Within r²SCAN, In3GaAlN5 (space group R3m) (-1.5% biaxial strain in the (10-10) plane) is found to have a lowest zone-center optical phonon frequency (negative if imaginary) of 55.39 cm^-1.

Within PET-MAD-S 1.6 (machine-learned potential), ZrNbMoP3 (space group R3) is found to have a lowest zone-center optical phonon frequency (negative if imaginary) of 173.9 cm^-1.

Ga₃Al₂PAs₄ (space group No. 160) (uniaxial strain ∥ [112̄0]: -2.4%) was studied in GFN1-xTB (tight binding), where its lowest zone-center optical phonon frequency (negative if imaginary) equals 36.20 cm^-1.

TiV2N (space group P4/nmm) was studied in SevenNet-l3i5 (machine-learned potential), where its lowest zone-center optical phonon frequency (negative if imaginary) equals 54.84 cm^-1.

YInF6 (space group Fm-3m) was studied in GGA-PBEsol, where its lowest zone-center optical phonon frequency (negative if imaginary) equals 13.92 cm^-1, its average high-frequency dielectric constant equals 2.054, its directionally averaged long-wavelength refractive index equals 1.433 and its optical birefringence (extraordinary minus ordinary) equals 0.000.

Within GGA-PBEsol, Cd₂Hg₃Te₅ (space group No. 160) is found to have a lowest zone-center optical phonon frequency (negative if imaginary) of 16.64 cm^-1.

Within r2SCAN+D4, Sr₂OI₂ (space group No. 72) is found to have a lowest zone-center optical phonon frequency (negative if imaginary) of 46.43 cm^-1, an average high-frequency dielectric constant of 3.686 and a directionally averaged long-wavelength refractive index of 1.920.

Within r²SCAN, Hg₈S₃Se₅ (space group No. 160) is found to have a lowest zone-center optical phonon frequency (negative if imaginary) of 12.21 cm^-1.